CsPbBr3 in I4/mcm, (100) surface, 16.6 Å film / LDA (remark: doubtful: it includes the strain energy of another functional's geometry) / surface energy γ 0.18 J/m^2